Calculated properties

Crystal & Space group & Theory & Result & measured \\
\hline
tetragonal Mg$_{7}$Au$_{2}$In & I4/mmm & the Boltzmann equation for a metal (on r2SCAN's electron-phonon coupling, with PBEsol's spin-orbit correction) & mean free path of electrons at 300 K in r2SCAN, with any correction for spin-orbit coupling 17.0 nm; phonon-limited resistivity at 300 K 8.46 μΩ cm; resistivity at 300 K of a square wire 8 nm wide in r2SCAN, with any correction for spin-orbit coupling 20.5 μΩ cm; Drude lifetime of the electrons at 300 K in r2SCAN, with any correction for spin-orbit coupling 17.1 fs; ratio of the highest to the lowest resistivity by direction in r2SCAN, with any correction for spin-orbit coupling 1.61; phonon-limited resistivity at 300 K along the best direction in r2SCAN, with any correction for spin-orbit coupling 7.39 μΩ cm & - \\
tetragonal Ni$_{5}$Cu$_{2}$Sb & I4/mmm & the Boltzmann equation for a metal (on r2SCAN's electron-phonon coupling, with PBEsol's spin-orbit correction) & mean free path of electrons at 300 K in r2SCAN, with any correction for spin-orbit coupling 10.3 nm; phonon-limited resistivity at 300 K 12.05 μΩ cm; resistivity at 300 K of a square wire 8 nm wide in r2SCAN, with any correction for spin-orbit coupling 23.4 μΩ cm; Drude lifetime of the electrons at 300 K in r2SCAN, with any correction for spin-orbit coupling 26.4 fs; ratio of the highest to the lowest resistivity by direction in r2SCAN, with any correction for spin-orbit coupling 1.21; phonon-limited resistivity at 300 K along the best direction in r2SCAN, with any correction for spin-orbit coupling 10.68 μΩ cm & - \\
orthorhombic PtGe$_{2}$ & Pnnm & the Boltzmann equation for a metal (on r2SCAN's electron-phonon coupling, with PBEsol's spin-orbit correction) & mean free path of electrons at 300 K in r2SCAN, with any correction for spin-orbit coupling 6.9 nm; phonon-limited resistivity at 300 K in r2SCAN, with any correction for spin-orbit coupling 31.24 μΩ cm; resistivity at 300 K of a square wire 8 nm wide in r2SCAN, with any correction for spin-orbit coupling 35.3 μΩ cm; Drude lifetime of the electrons at 300 K 10.1 fs; ratio of the highest to the lowest resistivity by direction in r2SCAN, with any correction for spin-orbit coupling 2.26; phonon-limited resistivity at 300 K along the best direction in r2SCAN, with any correction for spin-orbit coupling 21.14 μΩ cm & - \\
rhombohedral Hf$_{6}$O & R$\bar{3}$ & the Boltzmann equation for a metal (on r2SCAN's electron-phonon coupling, with PBEsol's spin-orbit correction) & mean free path of electrons at 300 K in r2SCAN, with any correction for spin-orbit coupling 7.6 nm; phonon-limited resistivity at 300 K in r2SCAN, with any correction for spin-orbit coupling 61.81 μΩ cm; resistivity at 300 K of a square wire 8 nm wide in r2SCAN, with any correction for spin-orbit coupling 77.2 μΩ cm; Drude lifetime of the electrons at 300 K 19.3 fs; ratio of the highest to the lowest resistivity by direction in r2SCAN, with any correction for spin-orbit coupling 1.61; phonon-limited resistivity at 300 K along the best direction in r2SCAN, with any correction for spin-orbit coupling 46.27 μΩ cm & - \\
trigonal V$_{2}$C & P$\bar{3}$m1 & phonons alone in r2SCAN, at 300 K & mean free path of electrons at 300 K in r2SCAN, with any correction for spin-orbit coupling 10.6 nm; phonon-limited resistivity at 300 K in r2SCAN, with any correction for spin-orbit coupling 24.14 μΩ cm & - \\
orthorhombic Ca$_{2}$YO$_{3}$ & Immm & phonons alone in r2SCAN, at 300 K & mean free path of electrons at 300 K in r2SCAN, with any correction for spin-orbit coupling 8.0 nm; phonon-limited resistivity at 300 K 20.76 μΩ cm & - \\
rhombohedral Zr$_{3}$N & R$\bar{3}$c & phonons alone in r2SCAN, at 300 K & mean free path of electrons at 300 K in r2SCAN, with any correction for spin-orbit coupling 2.6 nm; phonon-limited resistivity at 300 K 65.36 μΩ cm & - \\
cubic PdAsTe & P2$_{1}$3 & the Boltzmann equation for a metal (on r2SCAN's electron-phonon coupling, with PBEsol's spin-orbit correction) & mean free path of electrons at 300 K in r2SCAN, with any correction for spin-orbit coupling 6.3 nm; phonon-limited resistivity at 300 K in r2SCAN, with any correction for spin-orbit coupling 30.08 μΩ cm; resistivity at 300 K of a square wire 8 nm wide in r2SCAN, with any correction for spin-orbit coupling 55.5 μΩ cm; Drude lifetime of the electrons at 300 K in r2SCAN, with any correction for spin-orbit coupling 10.1 fs; ratio of the highest to the lowest resistivity by direction 1.00; phonon-limited resistivity at 300 K along the best direction 30.08 μΩ cm & - \\
orthorhombic ScMoB$_{4}$ & Immm & phonons alone in r2SCAN, at 300 K & mean free path of electrons at 300 K in r2SCAN, with any correction for spin-orbit coupling 7.1 nm; phonon-limited resistivity at 300 K 15.33 μΩ cm & - \\
orthorhombic Ca$_{3}$Mg$_{4}$In$_{4}$ & Immm & phonons alone in r2SCAN, at 300 K & mean free path of electrons at 300 K in r2SCAN, with any correction for spin-orbit coupling 6.9 nm; phonon-limited resistivity at 300 K in r2SCAN, with any correction for spin-orbit coupling 33.14 μΩ cm & - \\
orthorhombic Pd$_{2}$Ga & Pnma & phonons alone in r2SCAN, at 300 K & mean free path of electrons at 300 K in r2SCAN, with any correction for spin-orbit coupling 8.3 nm; phonon-limited resistivity at 300 K in r2SCAN, with any correction for spin-orbit coupling 17.14 μΩ cm & - \\
V2GeC & P63/mmc & phonons alone in r2SCAN, at 300 K & mean free path of electrons at 300 K in r2SCAN, with any correction for spin-orbit coupling 4.6 nm; phonon-limited resistivity at 300 K 28.96 μΩ cm & resistivity = 36 μΩ cm (300 K) \\